{"formula": "MnSn2O2Cl2", "sg": "C2/m, no. 12", "xc": "r2SCAN+rVV10", "remark": "not the ground state", "conduction-band effective mass [m_0]": 0.44}
{"formula": "B-type Sc2O3", "sg": "C2/m", "case": "Cd substituting for Sc (site 2 of 3), 1 in 18", "xc": "HSE06", "remark": "doubtful: it includes the strain energy of another functional's geometry", "energy of substitution [eV]": 9.11}
{"formula": "Sc6NiGa5", "sg": "Cmmm, no. 65", "xc": "r2SCAN+rVV10", "density of electronic states g(E) within roughly 0.4 eV on either side of the Fermi level [states/eV per atom]": 0.598}
{"formula": "KGdTe4 (100) surface", "sg": "P4/nbm, no. 125", "case": "6.7 Å film", "xc": "r2SCAN", "maximum local spin moment [μB]": 7.092}
{"formula": "YScTa2O8", "sg": "P2, no. 3", "xc": "PBEsol", "remark": "doubtful", "hole effective mass (harmonic mean over directions) [m_0]": 2.743}
{"formula": "Hf4AuGeN2 (11-20) surface", "sg": "P-6m2, no. 187", "case": "6.4 Å film", "xc": "HSE06", "remark": "doubtful", "density of electronic states g(E) within roughly 0.2 eV on either side of the Fermi level [states/eV per atom]": 0.428}
{"formula": "NiHg4", "sg": "Im-3m, no. 229", "xc": "PBEsol", "density of electronic states g(E) within roughly 0.4 eV on either side of the Fermi level [states/eV per atom]": 0.290}
{"formula": "CsInBr3 (110) surface", "sg": "Fm-3m, no. 225", "case": "16.1 Å film", "xc": "HISS", "calculated lowest direct band-gap energy E_dir [eV]": 2.219}
{"formula": "beta-Cu3V2O8", "case": "Bi_Cu (site 1 of 2), 1 in 6", "xc": "r2SCAN+rVV10", "remark": "not the ground state", "total magnetization of the cell [μB]": 4, "maximum local spin moment [μB]": 0.616}
{"formula": "Ru3GaAl2", "sg": "Cmmm, no. 65", "xc": "PBEsol", "Debye characteristic temperature from elastic data [K]": 499.2}
{"formula": "CaAlF6 (001) surface", "sg": "Fm-3m, no. 225", "case": "4.0 Å film", "xc": "r2SCAN", "density of electronic states g(E) within roughly 0.2 eV on either side of the Fermi level [states/eV per atom]": 1.611}
{"formula": "zinc-blende SiGe", "case": "Rh_Si, 1 in 16", "xc": "HSE06", "calculated largest spacing between adjacent energy levels near the Fermi level [eV]": 0.688, "calculated HOMO-LUMO gap [eV]": 0.000, "experiment": "Si0.5Ge0.5 (alloy, amorphous): optical gap 1.43 eV (film, hydrogenated a-Si,Ge:H, about 50 at.% Ge, magnetron sputtered, Tauc plot)"}
{"formula": "LaCuGa", "sg": "P-62m, no. 189", "xc": "PBEsol", "formation enthalpy [eV atom⁻¹]": -0.43}
{"formula": "ScGaN2 (10-10) surface", "sg": "R-3m, no. 166", "case": "5.4 Å film", "xc": "GAM", "remark": "doubtful: it includes the strain energy of another functional's geometry", "E_surf [J m-2]": 0.92}
{"formula": "LiO2", "sg": "Pa-3, no. 205", "xc": "r2SCAN+rVV10", "density of electronic states g(E) within roughly 0.4 eV on either side of the Fermi level [states/eV per atom]": 1.218}
{"formula": "SnGe2Si3N8", "sg": "R-3m", "case": "As substituting for N (next to 1 Ge and 3 Si), 1 in 16", "xc": "GW (G0W0 from HSE06)", "calculated largest spacing between adjacent energy levels near the Fermi level [eV]": 1.612, "calculated HOMO-LUMO gap [eV]": 1.612}
{"formula": "KHI2 (100) surface", "sg": "I4/mcm, no. 140", "case": "7.9 Å film", "xc": "LDA", "valence band maximum below the vacuum level [eV]": 6.46}
{"formula": "paramontroseite VO2", "sg": "Pnma, no. 62", "case": "Y_V, 1 in 8", "xc": "r2SCAN", "density of electronic states g(E) within roughly 0.4 eV on either side of the Fermi level [states/eV per atom]": 0.277, "spin polarization near E_F [%]": 97.64, "total magnetization of the cell [μB]": 6, "maximum local spin moment [μB]": 1.027}
{"formula": "NaBi3O4Br2 (110) surface", "sg": "Amm2, no. 38", "case": "3.9 Å film", "xc": "HSE06", "conduction band minimum below the vacuum level [eV]": 2.69}
{"formula": "Ba2TiRuO6", "sg": "P4/mmm, no. 123", "case": "neutral Ru_Ti, 40-atom cell", "xc": "r2SCAN", "average outward movement of the atoms coordinating the defect site [Å]": 0.010, "maximum host-atom displacement Δr_max [Å]": 0.013}
{"formula": "CaNi2In2 (010) surface", "sg": "C2/m, no. 12", "case": "8.0 Å film", "xc": "r2SCAN", "E_surf [J m-2]": 1.10}
{"formula": "MnFe4CoNi2", "sg": "P2/m, no. 10", "case": "neutral Co_Fe (next to 4 Fe, 4 Mn and 4 Ni), 32-atom cell", "xc": "HSEsol", "density of electronic states g(E) within roughly 0.4 eV on either side of the Fermi level [states/eV per atom]": 0.400, "spin polarization near E_F [%]": -47.30, "total magnetization of the cell [μB]": 73.34, "maximum local spin moment [μB]": 3.580}
{"formula": "Al3GaNPAs2", "sg": "Cm", "xc": "r2SCAN", "bulk modulus B_0 [GPa]": 99}
{"formula": "SrCdAsI", "sg": "R-3m, no. 166", "case": "2D slab, 1 layer", "xc": "r2SCAN", "conduction band minimum below the vacuum level [eV]": 4.63}